Computed values

Within rev-vdW-DF2, the dissociation of adsorbed CH3CCH into adsorbed CH3CC and adsorbed H on the Si-terminated (021) surface of C49-TiSi2 (indexed with a < c < b) (remark: not checked against measurements) is found to have a reaction energy with each species adsorbed separately of 0.02 eV. surface decomposition of CH3C(C)CH3* to CH3C(C)CH2* + H* on the Al termination of Al3Ti(110) was studied in rev-vdW-DF2 (remark: not checked against measurements), where its reaction energy with each species adsorbed separately equals 0.29 eV. AlF2(ads) → AlF(ads) + F(ads) on the Ir(111) surface was studied in RPBE//rev-vdW-DF2 (remark: this method puts whole depositions too far uphill), where its reaction energy with each species adsorbed separately equals 1.07 eV. the surface reaction TaCl5* + H* → TaCl4* + HCl* on the Al-terminated Al3Ta(110) surface was studied in RPBE//rev-vdW-DF2 (remark: this method puts whole depositions too far uphill; the program warned about an electronic state), where its reaction energy with each species adsorbed separately equals 0.20 eV. Within RPBE//r2SCAN+rVV10, the reaction Ru(dmbd)(CO)3 → Ru(CO)3* + dmbd* (Ru(dmbd)(CO)3 = tricarbonyl(2,3-dimethylbutadiene)ruthenium) on pristine Pt(111) (A = 1.07 nm² per cell) (remark: not checked against measurements; its electronic state is in doubt) is found to have an E(adsorbed products) − E(separated reactants) of 0.76 eV. The reaction TaCl5 → TaCl4* + Cl* on pristine Cu(111) (A = 0.88 nm² per cell) was studied in RPBE//r2SCAN+rVV10 (remark: not checked against measurements), where its reaction energy from the separated reactants to the adsorbed products, with the surface annealed equals 0.60 eV. Within HSE06-D3(BJ)//r2SCAN+rVV10, the reaction O-H* + Hf(NEtMe)4 → O-Hf(NEtMe)3* + HNEtMe (Hf(NEtMe)4 = tetrakis(ethylmethylamido)hafnium) on β-Si3N4(0001) with 6.0 OH/nm² and 6.0 NH/nm² (A = 1.50 nm² per cell) (remark: not checked against measurements; the slab has a lower form) is found to have an E(adsorbed products) − E(separated reactants) of -1.82 eV, an energy of the separated products relative to the separated reactants of -1.80 eV and an energy cost of desorbing the volatile by-product of 0.02 eV. Within RPBE//rev-vdW-DF2, the splitting of adsorbed SiH2Cl into adsorbed SiHCl and one hydrogen adatom on the silicon-terminated (210) face of HfSi (axis lengths b < c < a) (remark: not checked against measurements) is found to have a reaction energy with each species adsorbed separately of 0.07 eV. the surface reaction SiCl2N(CH3)2_ads → N(CH3)2_ads + SiCl2_ads on tetragonal WSi2(112), Si termination was studied in rev-vdW-DF2 (remark: not checked against measurements), where its reaction energy with each species adsorbed separately equals 0.19 eV. surface decomposition of SiF3* to SiF2* + F* on the Si termination of NiSi2(111) was studied in optB88-vdW//rev-vdW-DF2 (remark: not checked against measurements), where its reaction energy with each species adsorbed separately equals 0.37 eV. Within optB88-vdW//rev-vdW-DF2, the reaction AlH(CH3)2* + IrCl(CO)3* → AlH(CH3)2Cl* + Ir(CO)3* on Al/Ir-terminated IrAl(110) (remark: this method puts whole depositions too far uphill; a bond is so stretched that an adsorbate may be little more than its pieces) is found to have a reaction energy with each species adsorbed separately of -0.80 eV. Within RPBE//rev-vdW-DF2, the surface dissociation step CH2CHCH2* + * → CH2CHCH* + H* on Al/Co-terminated CoAl(110) (remark: not checked against measurements) is found to have a reaction energy with each species adsorbed separately of 0.00 eV. Within r2SCAN+rVV10, the etch step *MoOCl2 + *Cl → MoOCl3(g) (the Mo is an adatom, and takes Cl from the terrace) on Mo(110) with a terrace Cl coverage of 5.4 nm⁻² (surface area of 1.12 nm² per cell) (remark: not checked against measurements) is found to have a reaction energy, final state the adsorbed product in its most stable form found of -0.06 eV. the reaction TiCl* + H* → Ti* + HCl* on Al-terminated γ-TiAl(110) was studied in RPBE//rev-vdW-DF2 (remark: this method puts whole depositions too far uphill), where its reaction energy with each species adsorbed separately equals 2.42 eV. CC(C)NH2* dissociation into CCNH2* and C* on Co(0001) was studied in r2SCAN+rVV10//rev-vdW-DF2 (remark: not checked against measurements), where its reaction energy with each species adsorbed separately equals 0.55 eV. Within ωB97M-V//r2SCAN+rVV10, the reaction aniline → NHPh* + H* (by N-H scission) on a-HfO2 (F coverage: 6.7 nm⁻²) (A = 1.19 nm² per cell) (remark: not checked against measurements; one patch of a glass that a learned potential made; the slab has a lower form) is found to have an E(adsorbed products) − E(separated reactants) of -0.42 eV.